Computed values

With HSE06, we obtain for ordered Ga₁.₅Al₀.₅O₃ in R3̄, no. 148 (carriers: electrons) a smallest principal electron effective mass (HSE06) of 0.30 m₀, an effective mass m* of electrons along the axis of largest mass from the HSE06 hybrid functional of 0.31 m₀, an assured conduction-band density of states effective mass at the HSE06 level of 0.30 m₀, a N_v*K* (electrons, HSE06) of 1, an assured electron complexity factor (HSE06) of 1 and a HSE06 minimum direct CB1–CB2 splitting near the CBM of 2.55 eV.
Calculations on SnICl in Pmn2₁, no. 31 (carriers: electrons) with HSE06 yield a smallest principal electron effective mass (HSE06) of 0.42 m₀, an effective mass m* of electrons along the axis of largest mass from the HSE06 hybrid functional of 1.65 m₀, an assured conduction-band density of states effective mass at the HSE06 level of 1.23 m₀, a N_v*K* (electrons, HSE06) of 2.2, an assured electron complexity factor (HSE06) of 2.2 and a HSE06 minimum direct CB1–CB2 splitting near the CBM of 0.00 eV.
Calculations on ordered InI₀.₅Cl₀.₅ in I4̄m2, no. 119 (carriers: electrons) with HSE06 yield a smallest principal electron effective mass (HSE06) of 0.25 m₀, an effective mass m* of electrons along the axis of largest mass from the HSE06 hybrid functional of 0.38 m₀, an assured conduction-band density of states effective mass at the HSE06 level of 0.67 m₀, a N_v*K* (electrons, HSE06) of 3.6, an assured electron complexity factor (HSE06) of 3.6 and a HSE06 minimum direct CB1–CB2 splitting near the CBM of 0.95 eV.
With HSE06, we obtain for CdSr₂P₂ in Cmc2₁, no. 36 (carriers: both) a smallest principal electron effective mass (HSE06) of 0.18 m₀, an effective mass m* of electrons along the axis of largest mass from the HSE06 hybrid functional of 0.23 m₀, an electron density-of-states effective mass (HSE06) of 0.19 m₀, an assured conduction-band density of states effective mass at the HSE06 level of 0.19 m₀, a N_v*K* (electrons, HSE06) of 0.9 and an assured electron complexity factor (HSE06) of 0.9.
Calculations on ScSbSe₃ in I4/m, no. 87 (carriers: electrons) with HSE06 yield a smallest principal electron effective mass (HSE06) of 0.20 m₀, an effective mass m* of electrons along the axis of largest mass from the HSE06 hybrid functional of 5.10 m₀, an assured conduction-band density of states effective mass at the HSE06 level of 1.63 m₀, a N_v*K* (electrons, HSE06) of 5.2, an assured electron complexity factor (HSE06) of 5.2 and a HSE06 minimum direct CB1–CB2 splitting near the CBM of 0.02 eV.
With HSE06, we obtain for alpha-As₂Se₃ (carriers: electrons) a smallest principal electron effective mass (HSE06) of 0.56 m₀, an effective mass m* of electrons along the axis of largest mass from the HSE06 hybrid functional of 1.51 m₀, an assured conduction-band density of states effective mass at the HSE06 level of 2.87 m₀, a N_v*K* (electrons, HSE06) of 6.4, an assured electron complexity factor (HSE06) of 6.4 and a HSE06 minimum direct CB1–CB2 splitting near the CBM of 0.04 eV.
Calculations on InAsSe₃ in Pnma, no. 62 (carriers: electrons) with HSE06 yield a smallest principal electron effective mass (HSE06) of 0.16 m₀, an effective mass m* of electrons along the axis of largest mass from the HSE06 hybrid functional of 0.75 m₀, an assured conduction-band density of states effective mass at the HSE06 level of 0.57 m₀, a N_v*K* (electrons, HSE06) of 2.5, an assured electron complexity factor (HSE06) of 2.5 and a HSE06 minimum direct CB1–CB2 splitting near the CBM of 0.00 eV.
Calculations on GeS in P21/m (carriers: electrons) with HSE06 yield a smallest principal electron effective mass (HSE06) of 0.11 m₀, an effective mass m* of electrons along the axis of largest mass from the HSE06 hybrid functional of 1.85 m₀, an assured conduction-band density of states effective mass at the HSE06 level of 0.30 m₀, a N_v*K* (electrons, HSE06) of 2.1, an assured electron complexity factor (HSE06) of 2.1 and a HSE06 minimum direct CB1–CB2 splitting near the CBM of 1.21 eV.
Calculations on Sr8BiSb3Se2 in C2 (carriers: both) with HSE06 yield a smallest principal electron effective mass (HSE06) of 0.14 m₀, an effective mass m* of electrons along the axis of largest mass from the HSE06 hybrid functional of 0.63 m₀, an electron density-of-states effective mass (HSE06) of 0.28 m₀, an assured conduction-band density of states effective mass at the HSE06 level of 0.28 m₀, a N_v*K* (electrons, HSE06) of 0.9 and an assured electron complexity factor (HSE06) of 0.9.
Calculations on ZrTeSe2 in Pnma (carriers: both) with HSE06 yield a smallest principal electron effective mass (HSE06) of 0.10 m₀, an effective mass m* of electrons along the axis of largest mass from the HSE06 hybrid functional of 4.26 m₀, an assured conduction-band density of states effective mass at the HSE06 level of 1.47 m₀, a N_v*K* (electrons, HSE06) of 11.8, an assured electron complexity factor (HSE06) of 11.8 and a HSE06 minimum direct CB1–CB2 splitting near the CBM of 0.00 eV.
Calculations on HfSnGeS4 in Pnma (carriers: electrons) with HSE06 yield a smallest principal electron effective mass (HSE06) of 0.24 m₀, an effective mass m* of electrons along the axis of largest mass from the HSE06 hybrid functional of 12.14 m₀, an assured conduction-band density of states effective mass at the HSE06 level of 1.70 m₀, a N_v*K* (electrons, HSE06) of 9.9, an assured electron complexity factor (HSE06) of 3.9 and a HSE06 minimum direct CB1–CB2 splitting near the CBM of 0.00 eV.
Calculations on LiSbSe₂ in Fd3̄m, no. 227 (carriers: both) with HSE06 yield a smallest principal electron effective mass (HSE06) of 0.31 m₀, an effective mass m* of electrons along the axis of largest mass from the HSE06 hybrid functional of 0.31 m₀, an assured conduction-band density of states effective mass at the HSE06 level of 0.59 m₀, a N_v*K* (electrons, HSE06) of 11.3, an assured electron complexity factor (HSE06) of 1.3 and a HSE06 minimum direct CB1–CB2 splitting near the CBM of 0.26 eV.
Calculations on GaZnCu₂Si₂P₃S₃ in P3₁, no. 144 (carriers: electrons) with HSE06 yield a smallest principal electron effective mass (HSE06) of 0.24 m₀, an effective mass m* of electrons along the axis of largest mass from the HSE06 hybrid functional of 1.90 m₀, an assured conduction-band density of states effective mass at the HSE06 level of 1.93 m₀, a N_v*K* (electrons, HSE06) of 13.3, an assured electron complexity factor (HSE06) of 13.3 and a HSE06 minimum direct CB1–CB2 splitting near the CBM of 0.01 eV.
Calculations on ZrThSe₆ in Pm, no. 6 (carriers: electrons) with HSE06 yield a smallest principal electron effective mass (HSE06) of 0.15 m₀, an effective mass m* of electrons along the axis of largest mass from the HSE06 hybrid functional of 3.67 m₀, an assured conduction-band density of states effective mass at the HSE06 level of 0.92 m₀, a N_v*K* (electrons, HSE06) of 3.4, an assured electron complexity factor (HSE06) of 3.4 and a HSE06 minimum direct CB1–CB2 splitting near the CBM of 0.26 eV.
Calculations on bismuthinite (Bi₂S₃) in Pnma, no. 62 (carriers: electrons) with HSE06 yield a smallest principal electron effective mass (HSE06) of 0.56 m₀, an effective mass m* of electrons along the axis of largest mass from the HSE06 hybrid functional of 1.02 m₀, an electron density-of-states effective mass (HSE06) of 0.95 m₀, an assured conduction-band density of states effective mass at the HSE06 level of 0.95 m₀, a N_v*K* (electrons, HSE06) of 1.7 and an assured electron complexity factor (HSE06) of 1.7.
Calculations on Sn₅PoTe₄ in I4/m, no. 87 (carriers: electrons) with HSE06 yield a smallest principal electron effective mass (HSE06) of 0.17 m₀, an effective mass m* of electrons along the axis of largest mass from the HSE06 hybrid functional of 0.19 m₀, an assured conduction-band density of states effective mass at the HSE06 level of 1.08 m₀, a N_v*K* (electrons, HSE06) of 14.2, an assured electron complexity factor (HSE06) of 14.2 and a HSE06 minimum direct CB1–CB2 splitting near the CBM of 0.32 eV.
With HSE06, we obtain for ordered Ge₀.₅Si₀.₅As in Pm, no. 6 (carriers: electrons) a smallest principal electron effective mass (HSE06) of 0.11 m₀, an assured conduction-band density of states effective mass at the HSE06 level of 1.35 m₀, a N_v*K* (electrons, HSE06) of 7.9, an assured electron complexity factor (HSE06) of 7.9, a HSE06 minimum direct CB1–CB2 splitting near the CBM of 0.37 eV and a smallest HSE06 direct gap between the first and second conduction bands near the band edge (up to 5 eV) of 0.37 eV.
Calculations on Sb₂TeSe₂ in Pnma, no. 62 (carriers: electrons) with HSE06 yield a smallest principal electron effective mass (HSE06) of 0.17 m₀, an effective mass m* of electrons along the axis of largest mass from the HSE06 hybrid functional of 1.48 m₀, an assured conduction-band density of states effective mass at the HSE06 level of 0.68 m₀, a N_v*K* (electrons, HSE06) of 3.2, an assured electron complexity factor (HSE06) of 3.1 and a HSE06 minimum direct CB1–CB2 splitting near the CBM of 0.00 eV.
Calculations on SiP in P-6c2 (carriers: electrons) with HSE06 yield a smallest principal electron effective mass (HSE06) of 0.28 m₀, an effective mass m* of electrons along the axis of largest mass from the HSE06 hybrid functional of 19 m₀, an assured conduction-band density of states effective mass at the HSE06 level of 3.15 m₀, a N_v*K* (electrons, HSE06) of 20.9, an assured electron complexity factor (HSE06) of 20.9 and a HSE06 minimum direct CB1–CB2 splitting near the CBM of 0.00 eV.
With HSE06, we obtain for InSbS3 in Pnma (carriers: electrons) a smallest principal electron effective mass (HSE06) of 0.25 m₀, an effective mass m* of electrons along the axis of largest mass from the HSE06 hybrid functional of 2.63 m₀, an assured conduction-band density of states effective mass at the HSE06 level of 0.86 m₀, a N_v*K* (electrons, HSE06) of 1.9, an assured electron complexity factor (HSE06) of 1.9 and a HSE06 minimum direct CB1–CB2 splitting near the CBM of 0.08 eV.
With HSE06, we obtain for Sn6I5Cl7 in Pmn21 (carriers: electrons) a smallest principal electron effective mass (HSE06) of 0.29 m₀, an effective mass m* of electrons along the axis of largest mass from the HSE06 hybrid functional of 2.68 m₀, an assured conduction-band density of states effective mass at the HSE06 level of 1.50 m₀, a N_v*K* (electrons, HSE06) of 4, an assured electron complexity factor (HSE06) of 4 and a HSE06 minimum direct CB1–CB2 splitting near the CBM of 0.00 eV.
With HSE06, we obtain for HgSb₂S₄ in C2/m, no. 12 (carriers: electrons) a smallest principal electron effective mass (HSE06) of 0.30 m₀, an effective mass m* of electrons along the axis of largest mass from the HSE06 hybrid functional of 0.83 m₀, an electron density-of-states effective mass (HSE06) of 0.42 m₀, an assured conduction-band density of states effective mass at the HSE06 level of 0.42 m₀, a N_v*K* (electrons, HSE06) of 1.1 and an assured electron complexity factor (HSE06) of 1.1.
With HSE06, we obtain for PbICl in Pnma, no. 62 (carriers: electrons) a smallest principal electron effective mass (HSE06) of 0.76 m₀, an effective mass m* of electrons along the axis of largest mass from the HSE06 hybrid functional of 1.89 m₀, an assured conduction-band density of states effective mass at the HSE06 level of 1.78 m₀, a N_v*K* (electrons, HSE06) of 5, an assured electron complexity factor (HSE06) of 2.5 and a HSE06 minimum direct CB1–CB2 splitting near the CBM of 0.00 eV.
With HSE06, we obtain for NaLiCa4Sb2O2 in I4/mmm (carriers: both) a smallest principal electron effective mass (HSE06) of 0.10 m₀, an effective mass m* of electrons along the axis of largest mass from the HSE06 hybrid functional of 0.39 m₀, an assured conduction-band density of states effective mass at the HSE06 level of 0.23 m₀, a N_v*K* (electrons, HSE06) of 1.2, an assured electron complexity factor (HSE06) of 1.2 and a HSE06 minimum direct CB1–CB2 splitting near the CBM of 1.29 eV.